First-principles data

With PBEsol, we obtain for Ru2PtCuAl2 (P4/mmm) an elastic constant C33 of 321.5 GPa, an elastic constant C44 of 122.2 GPa and a Poisson's ratio (Hill average) of 0.338.
Calculations on BSi₂P (I4̄2d) with r²SCAN yield an elastic constant C33 of 234.4 GPa, an elastic constant C44 of 126.8 GPa, a Poisson's ratio (Hill average) of 0.170, a Vickers hardness (empirical estimate) of 16.11 GPa, a longitudinal speed of sound in a polycrystal of 10.01 km/s and a transverse speed of sound in a polycrystal of 6.308 km/s.
With r²SCAN, we obtain for Al₃B₃As₄Sb₂ (P3m1) an elastic constant C33 of 209.5 GPa, an elastic constant C44 of 48.65 GPa, a Poisson's ratio (Hill average) of 0.231 and a Vickers hardness (empirical estimate) of 8.283 GPa.
Calculations on LiAgSO₄ (I4̄) with PBEsol yield an elastic constant C33 of 58.50 GPa, an elastic constant C44 of 13.45 GPa, a Poisson's ratio (Hill average) of 0.391, a longitudinal speed of sound in a polycrystal of 4.218 km/s, a transverse speed of sound in a polycrystal of 1.787 km/s and an elastic Debye temperature of 250.9 K.
Calculations on AuCuIn2Te4 (I-4) with vdW-DF3-opt2 yield an elastic constant C33 of 59.89 GPa, an elastic constant C44 of 22.32 GPa and a Poisson's ratio (Hill average) of 0.347.
With PBEsol, we obtain for Zr4NiCu (P4/mcc) an elastic constant C33 of 160.7 GPa, an elastic constant C44 of 24.12 GPa, a Poisson's ratio (Hill average) of 0.409, a longitudinal speed of sound in a polycrystal of 4.553 km/s, a transverse speed of sound in a polycrystal of 1.784 km/s and an elastic Debye temperature of 229.6 K.
Calculations on YIr₃Al₂ (P6/mmm) with PBEsol yield an elastic constant C33 of 331.0 GPa, an elastic constant C44 of 90.24 GPa, a Poisson's ratio (Hill average) of 0.277, a longitudinal speed of sound in a polycrystal of 5.204 km/s, a transverse speed of sound in a polycrystal of 2.888 km/s and an elastic Debye temperature of 374.9 K.
Calculations on Mg4Rh3Cu (I4/mmm) with PBEsol yield an elastic constant C33 of 160.3 GPa, an elastic constant C44 of 79.06 GPa, a Poisson's ratio (Hill average) of 0.286, a longitudinal speed of sound in a polycrystal of 5.348 km/s, a transverse speed of sound in a polycrystal of 2.929 km/s and an elastic Debye temperature of 397.4 K.
With PBEsol, we obtain for MgTiPdIn (P4mm) an elastic constant C33 of 103.9 GPa, an elastic constant C44 of 50.44 GPa and a Poisson's ratio (Hill average) of 0.312.
Calculations on LaAlGe₂ (P3̄m1) with PBEsol yield an elastic constant C33 of 116.7 GPa, an elastic constant C44 of 49.03 GPa, a Poisson's ratio (Hill average) of 0.328, a longitudinal speed of sound in a polycrystal of 4.380 km/s, a transverse speed of sound in a polycrystal of 2.214 km/s and an elastic Debye temperature of 262.2 K.
With PBEsol, we obtain for MgYbGa4 (P-6m2) an elastic constant C33 of 98.77 GPa, an elastic constant C44 of 49.65 GPa, a Poisson's ratio (Hill average) of 0.254, a longitudinal speed of sound in a polycrystal of 4.029 km/s, a transverse speed of sound in a polycrystal of 2.313 km/s and an elastic Debye temperature of 288.8 K.
With PBEsol, we obtain for Rh₄Cu (R3̄m) an elastic constant C33 of 479.6 GPa, an elastic constant C44 of 114.2 GPa, a Poisson's ratio (Hill average) of 0.276, a longitudinal speed of sound in a polycrystal of 6.129 km/s, a transverse speed of sound in a polycrystal of 3.408 km/s and an elastic Debye temperature of 478.5 K.
Calculations on Sr₂Ca₂Mg (I4/mmm) with PBEsol yield an elastic constant C33 of 16.95 GPa, an elastic constant C44 of 14.99 GPa, a Poisson's ratio (Hill average) of 0.331, a longitudinal speed of sound in a polycrystal of 3.360 km/s, a transverse speed of sound in a polycrystal of 1.687 km/s and an elastic Debye temperature of 163.7 K.
With PBEsol, we obtain for SrYSb (I4/mmm) an elastic constant C33 of 81.63 GPa, an elastic constant C44 of 22.01 GPa and a Poisson's ratio (Hill average) of 0.256.
With PBEsol, we obtain for Sc₄O₅ (I4/m) an elastic constant C33 of 373.0 GPa, an elastic constant C44 of 85.90 GPa, a Poisson's ratio (Hill average) of 0.247, a longitudinal speed of sound in a polycrystal of 8.582 km/s, a transverse speed of sound in a polycrystal of 4.976 km/s and an elastic Debye temperature of 730.5 K.
With r²SCAN, we obtain for Sc2Rh4Ag2B (I4/mmm) an elastic constant C33 of 247.4 GPa, an elastic constant C44 of 56.74 GPa, a Poisson's ratio (Hill average) of 0.335, a longitudinal speed of sound in a polycrystal of 5.295 km/s, a transverse speed of sound in a polycrystal of 2.638 km/s and an elastic Debye temperature of 358.5 K.
With rev-vdW-DF2, we obtain for HfZrAl (P63/mmc) an elastic constant C33 of 192.7 GPa, an elastic constant C44 of 58.59 GPa, a highest zone-centre vibration of the computed cell of 291.7 cm⁻¹, a Poisson's ratio (Hill average) of 0.279, a longitudinal speed of sound in a polycrystal of 4.766 km/s and a transverse speed of sound in a polycrystal of 2.638 km/s.
Calculations on Mn2Fe5Co (R3m) with r²SCAN yield an elastic constant C33 of 655.2 GPa, an elastic constant C44 of 146.1 GPa, a Poisson's ratio (Hill average) of 0.268, a longitudinal speed of sound in a polycrystal of 7.637 km/s, a transverse speed of sound in a polycrystal of 4.299 km/s and an elastic Debye temperature of 660.0 K.
Calculations on LaZnSi (P63/mmc) with PBEsol yield an elastic constant C33 of 122.3 GPa, an elastic constant C44 of 63.74 GPa, a Poisson's ratio (Hill average) of 0.206, a longitudinal speed of sound in a polycrystal of 5.296 km/s, a transverse speed of sound in a polycrystal of 3.221 km/s and an elastic Debye temperature of 379.8 K.
Calculations on Ba₂Ag₆In (P3̄m1) with PBEsol (remark: doubtful) yield an elastic constant C33 of 77.35 GPa.
With PBEsol, we obtain for Sc₄FeZn₃ (P4/mmm) an elastic constant C33 of 114.2 GPa, an elastic constant C44 of 61.14 GPa, a Poisson's ratio (Hill average) of 0.296, a longitudinal speed of sound in a polycrystal of 5.357 km/s, a transverse speed of sound in a polycrystal of 2.884 km/s and an elastic Debye temperature of 372.2 K.
With PBEsol, we obtain for CaCo₂SiP (I4mm) an elastic constant C33 of 192.7 GPa, an elastic constant C44 of 107.4 GPa, a Poisson's ratio (Hill average) of 0.216, a longitudinal speed of sound in a polycrystal of 6.983 km/s, a transverse speed of sound in a polycrystal of 4.201 km/s and an elastic Debye temperature of 575.3 K.
Calculations on HfTa2Si2 (P4/mbm) with r²SCAN yield an elastic constant C33 of 333.4 GPa, an elastic constant C44 of 141.2 GPa, a Poisson's ratio (Hill average) of 0.227, a longitudinal speed of sound in a polycrystal of 5.565 km/s, a transverse speed of sound in a polycrystal of 3.306 km/s and an elastic Debye temperature of 430.6 K.
Calculations on Ir4Zn5 (I4/mmm) with PBEsol yield an elastic constant C33 of 308.0 GPa, an elastic constant C44 of 93.59 GPa, a Poisson's ratio (Hill average) of 0.340, a longitudinal speed of sound in a polycrystal of 4.515 km/s, a transverse speed of sound in a polycrystal of 2.225 km/s and an elastic Debye temperature of 311.6 K.
Calculations on Hf₆ZnSn₂ (P6̄2m) with PBEsol yield an elastic constant C33 of 154.9 GPa, an elastic constant C44 of 84.01 GPa, a Poisson's ratio (Hill average) of 0.276, a longitudinal speed of sound in a polycrystal of 4.159 km/s, a transverse speed of sound in a polycrystal of 2.313 km/s and an elastic Debye temperature of 279.2 K.
Calculations on ordered InGa₀.₅Al₀.₅O₃ (R3̄) with r²SCAN yield an elastic constant C33 of 234.8 GPa, an elastic constant C44 of 81.05 GPa, a Poisson's ratio (Hill average) of 0.265, a longitudinal speed of sound in a polycrystal of 6.669 km/s, a transverse speed of sound in a polycrystal of 3.773 km/s and an elastic Debye temperature of 570.6 K.
With PBEsol, we obtain for CoPt₂Al₄ (R3̄m) an elastic constant C33 of 283.3 GPa, an elastic constant C44 of 82.03 GPa, a Poisson's ratio (Hill average) of 0.286, a longitudinal speed of sound in a polycrystal of 5.587 km/s, a transverse speed of sound in a polycrystal of 3.058 km/s and an elastic Debye temperature of 416.3 K.
Calculations on Nb2W3Si3C8 (P3m1) with HSEsol yield an elastic constant C33 of 440.9 GPa, an elastic constant C44 of 35.83 GPa and a Poisson's ratio (Hill average) of 0.365.
With PBEsol, we obtain for Mo₄Cr₃ (I4/mmm) an elastic constant C33 of 478.3 GPa, an elastic constant C44 of 88.75 GPa, a Poisson's ratio (Hill average) of 0.321, a longitudinal speed of sound in a polycrystal of 6.701 km/s, a transverse speed of sound in a polycrystal of 3.438 km/s and an elastic Debye temperature of 479.9 K.
Calculations on Sc₂Mn₃Ge (P6₃/mmc) with PBEsol yield an elastic constant C33 of 306.6 GPa, an elastic constant C44 of 77.77 GPa, a Poisson's ratio (Hill average) of 0.303, a longitudinal speed of sound in a polycrystal of 6.389 km/s, a transverse speed of sound in a polycrystal of 3.397 km/s and an elastic Debye temperature of 469.0 K.
Calculations on Nb₆VPt (I4/mmm) with PBEsol yield an elastic constant C33 of 301.3 GPa, an elastic constant C44 of 57.40 GPa, a Poisson's ratio (Hill average) of 0.365, a longitudinal speed of sound in a polycrystal of 5.299 km/s, a transverse speed of sound in a polycrystal of 2.440 km/s and an elastic Debye temperature of 320.5 K.
Calculations on Mg₅La₂Y (I4/mmm) with PBEsol yield an elastic constant C33 of 46.87 GPa, an elastic constant C44 of 36.25 GPa, a Poisson's ratio (Hill average) of 0.315, a longitudinal speed of sound in a polycrystal of 3.951 km/s, a transverse speed of sound in a polycrystal of 2.052 km/s and an elastic Debye temperature of 228.2 K.